Calculated properties

Task: estimate the r²SCAN result for the (111) surface of Cu7Si (Fm-3m) (ending in 4 Cu over Cu3Si).
Answer: work function 4.99 eV

Task: estimate the r²SCAN result for the (101) facet of Ir3Rh (I4/mmm, tetragonal) (outermost layer Rh, subsurface Ir).
Answer: work function 4.69 eV

Task: estimate the r²SCAN result for the (001) surface of Ca2Pt2Al (C2/c) (ending in half a plane of Al over Ca).
Answer: work function 3.09 eV

Q: What does r²SCAN give for the (001) surface of BaRh2B2 (I4/mmm) (ending in half a plane of Ba over B)?
A: The work function is 2.10 eV.

Task: estimate the r²SCAN result for the (001) facet of In2Ca4N (I41/amd, tetragonal) (outermost layer Ca2N, subsurface Ca).
Answer: work function 2.47 eV

Q: What does r²SCAN give for the (001) surface of FePSe (P21/c) (ending in P over Se)?
A: The work function is 5.01 eV.

Task: estimate the r²SCAN result for the (011) surface of HgCd2O3 (Imm2) (ending in Hg over O).
Answer: work function 4.81 eV

Q: What does r²SCAN give for the (001) facet of Sn3Ni4Sb (Pmm2, orthorhombic) (outermost layer Sb, subsurface 2 Ni)?
A: The work function is 4.72 eV.

Q: What does r²SCAN give for the (211) surface of LuCu2O4 (I41/a) (ending in O over LuO2)?
A: The work function is 5.25 eV.

Q: What does r²SCAN give for the (10-10) facet of Ga2Pd3NiLa2 (P3m1, trigonal) (outermost layer half a layer of Ga, subsurface LaPd2)?
A: The work function is 3.91 eV.

Task: estimate the r²SCAN result for the (101) facet of GaCo4Mn3 (I4/mmm, tetragonal) (outermost layer half a layer of Co, subsurface Ga).
Answer: work function 4.58 eV

Q: What does r²SCAN give for the (10-10) facet of Zn5Ca (P6/mmm, hexagonal) (outermost layer half a layer of Zn, subsurface CaZn)?
A: The work function is 3.76 eV.

Q: What does r²SCAN give for the (101) surface of Ir4Ge3Si (Pm) (ending in Ge over Si)?
A: The work function is 5.06 eV.

Task: estimate the r²SCAN result for the (110) facet of Ni2ZnO4 (I41/a, tetragonal) (outermost layer Zn, subsurface O).
Answer: work function 4.52 eV

Q: What does r²SCAN give for the (101) facet of Ga8FeTb2 (P4/mmm, tetragonal) (outermost layer half a layer of Ga, subsurface Ga and Tb)?
A: The work function is 3.79 eV.

Q: What does r²SCAN give for the (001) facet of Fe3Y4B6 (C2/m, monoclinic) (outermost layer Fe, subsurface 2 Y)?
A: The work function is 3.42 eV.